Calculated properties

TiAgCuAl [F-43m] by DFT (PBEsol) => density of states within about 0.4 eV of the Fermi level 0.578 states/eV per atom
SnInNi2 [Pmm2] by optB86b-vdW => density of states within about 0.4 eV of the Fermi level 0.519 states/eV per atom
NiHf6Si2 [P-62m], Al substitutional on Si, substituted fraction x = 1/6 by DFT (PBEsol) => density of states within about 0.4 eV of the Fermi level 0.858 states/eV per atom
LaY3Ag2 [P4/mmm] by HSE06 hybrid DFT => density of states within about 0.4 eV of the Fermi level 0.879 states/eV per atom